Simulation summary

At the PBEsol ΔSCF on r2SCAN+rVV10 geometries level, a C atom (bonded to 3 H and N; one of 4 alike) of intact adsorbed W(NtBu)2(NMe2)2 on surface-hydroxylated m-HfO2(-111) (2.3 OH_t and 2.3 OH_br per nm²) (adsorbed at an areal density of 0.57/nm²) (remark: its lab check passed, but had no case like this; at best metastable, as a reacted form is lower) shows a binding energy E_b of the carbon 1s level with respect to the vacuum level of the surface without adsorbates (calibrated to one measured line) of 289.81 eV.